Crystal  Symmetry  Functional  Free-carrier plasma frequency [eV]  Square root of the mean-square Fermi velocity [×10⁵ m/s]  ρ0λ product [×10⁻¹⁶ Ω m²]  ħω_p,min [eV]  Largest principal plasma frequency [eV]  ρλ along the most favorable axis [×10⁻¹⁶ Ω m²]
AgAl  P4/nmm, no. 129  r2SCAN meta-GGA  7.15  11.6  11.7  6.30  7.54  10.8